DFT results

LDA run on PbGeTi₂O₆ (space group P4/mmm) finished: computed E_gap = 1.77 eV
LDA run on ZnSnN₂ (space group P3m1) finished: volume = 13.1 Å³/atom
rev-vdW-DF2 run on Sn3GeO4 (space group C2/m), at 6 GPa finished: maximum first-shell Ge–neighbour separation r_max = 1.914 Å, volume strain ε_V = -13.75 %
MACE-MPA-0 (machine-learned potential) run on NiCoB2 (space group Pmn21) finished: bulk modulus B = 264 GPa
PBE run on Ti₂PtNiSi₄ (space group Pm) finished: mean density of states in a window of roughly ±0.2 eV centred on E_F = 0.313 states/eV per atom
PBE run on Li₈HfO₆ (space group R3̄), biaxially strained by +1.2% in the (112̄0) plane finished: computed E_gap = 5.44 eV
r2SCAN run on RuCu2Al6 (space group I4/mmm), at 4.5 GPa finished: a = 4.012 Å, lattice parameter c = 17.36 Å, mass density = 4.636 g/cc, mean NN distance = 2.465 Å, shortest Al–neighbor distance in the first coordination shell = 2.443 Å, maximum first-shell Al–neighbour separation r_max = 2.494 Å
MACE-MPA-0 (machine-learned potential) run on VNbC₂ (space group P6̄m2), constrained to the TaNbC₂ lattice (remark: without LO-TO splitting) finished: highest phonon wavenumber at q = 0 (without LO–TO splitting) = 528 1/cm